| Formula | Space group | Method | Result |
|---|---|---|---|
| strontium silver neptunium bromide (SrAg₂NpBr₈) | P-1 | r²SCAN+U | electrons per atom (filled shells, Ag 4d) 9.9; band centre from the valence band top (filled shells, Ag 4d) -1.99 eV; electrons per atom (filled shells, Np 6d) 2.2; electrons per atom (filled shells, Np 5f) 3.8; band centre from the valence band top (filled shells, Np 5f) -1.79 eV; electrons per atom (filled shells, Br 4p) 5.4 |
| thallium neptunium sulfide (Tl₃NpS₃) | P2₁/m | r²SCAN+rVV10 | electrons per atom (filled shells, Tl 6s) 1.8; band centre from the Fermi level (filled shells, Tl 6s) -5.93 eV; electrons per atom (filled shells, Tl 6p) 1.0; electrons per atom (filled shells, Np 6d) 2.0; electrons per atom (filled shells, Np 5f) 4.1; band centre from the Fermi level (filled shells, Np 5f) -1.09 eV |
| Cs₂MnGeBr₆ | Fm-3m | r²SCAN+U+rVV10 | electrons per atom (filled shells, Ge 4p) 1.6; electrons per atom (filled shells, Br 4p) 5.6; band centre from the valence band top (filled shells, Br 4p) -2.17 eV |
| Cs8Au4HBr3 | R-3m | r²SCAN+rVV10 | electrons per atom (filled shells, Cs 5p) 6.0; band centre from the valence band top (filled shells, Cs 5p) -8.26 eV; electrons per atom (filled shells, Au 5d) 10; band centre from the valence band top (filled shells, Au 5d) -2.01 eV; electrons per atom (filled shells, H 1s) 1.6; band centre from the valence band top (filled shells, H 1s) -0.18 eV |
| rubidium sodium cerium fluoride (Rb₂NaCeF₆) | I4/m | r²SCAN+U | electrons per atom (filled shells, F 2p) 5.6; band centre from the valence band top (filled shells, F 2p) -5.38 eV |
| intermetallic Sc₃NiCu₂Zn₃ | P-62m | r²SCAN | electrons per atom (filled shells, Sc 3d) 2.0; band centre from the Fermi level (filled shells, Sc 3d) -1.86 eV; electrons per atom (filled shells, Ni 3d) 9.0; band centre from the Fermi level (filled shells, Ni 3d) -1.86 eV; electrons per atom (filled shells, Cu 3d) 9.7; band centre from the Fermi level (filled shells, Cu 3d) -3.54 eV |
| C24H44Cu2O10 | P-1 | r²SCAN+rVV10 | electrons per atom (filled shells, O 2p) 4.6; band centre from the valence band top (filled shells, O 2p) -4.13 eV |
| Ti4NiBi2 | I4/mcm | r²SCAN | electrons per atom (filled shells, Bi 6p) 3.8; band centre from the Fermi level (filled shells, Bi 6p) -3.06 eV |
| ordered Cs₀.₅Rb₀.₅C | Pnma | r²SCAN | electrons per atom (filled shells, Cs 5p) 5.9; band centre from the valence band top (filled shells, Cs 5p) -8.27 eV; electrons per atom (filled shells, Rb 4p) 6.0; band centre from the valence band top (filled shells, Rb 4p) -10.41 eV; electrons per atom (filled shells, C 2p) 3.3; band centre from the valence band top (filled shells, C 2p) -1.13 eV |
| BaTiO₃ (barium titanate) | C222₁ | r²SCAN | electrons per atom (filled shells, Ba 5p) 5.9; band centre from the valence band top (filled shells, Ba 5p) -10.40 eV; electrons per atom (filled shells, Ti 3d) 2.0; band centre from the valence band top (filled shells, Ti 3d) -3.02 eV; electrons per atom (filled shells, O 2p) 5.1; band centre from the valence band top (filled shells, O 2p) -2.07 eV |
| sodium europium titanium oxide (NaEu₃Ti₄O₁₂) | Pm | r²SCAN | electrons per atom (filled shells, Eu 5d) 0.9; band centre from the Fermi level (filled shells, Eu 5d) -5.23 eV; electrons per atom (filled shells, Eu 4f) 6.6; band centre from the Fermi level (filled shells, Eu 4f) -0.50 eV; electrons per atom (filled shells, Ti 3d) 2.0; band centre from the Fermi level (filled shells, Ti 3d) -5.73 eV |
| intermetallic TiPt₉Al₂ | P4/mmm | r²SCAN | electrons per atom (filled shells, Ti 3d) 2.8; band centre from the Fermi level (filled shells, Ti 3d) -3.09 eV; electrons per atom (filled shells, Pt 5d) 8.9; band centre from the Fermi level (filled shells, Pt 5d) -3.73 eV; electrons per atom (filled shells, Al 3p) 2.1; band centre from the Fermi level (filled shells, Al 3p) -5.08 eV |